At the r²SCAN+rVV10 on rev-vdW-DF2 geometries level, an ordered monolayer of the alkyne C14H26 (R-C≡CH → RCC* + ½ H2, R = dodecyl) on bare (111)-oriented nickel surface (5.5 molecules per nm², 2 per cell) (remark: not checked against measurements; uncertain by about 0.2 μB) shows a Δμ_spin of the ferromagnetic slab (coated − uncoated) of -1.1 μB per molecule.